Computed values

Task: estimate the GGA-PBEsol result for V_Pd–V_Si complex in orthorhombic PdSi [Pnma] (remark: not checked against measurements).
Answer: E_bind for Si vacancy and Pd vacancy (isolated defects minus complex) 0.11 eV

Task: estimate the transition-state theory on r2SCAN+rVV10 result for the reaction HfCp2Me2 → Hf(C5H5)2Me* + Me* (HfCp2Me2 = bis(cyclopentadienyl)dimethylhafnium) at a full inhibitor layer of 3-hexyne (bound by hexyne → C6H9* + ½ H2; 3.4 per nm²) on bare W(110) (1.48 nm² cell, gas at 10 Pa) (remark: not checked against measurements; a product has no bond to the surface, and might desorb; with estimated vibrations).
Answer: log10 kr (reverse reaction, kr in s⁻¹) at 250 °C -2.2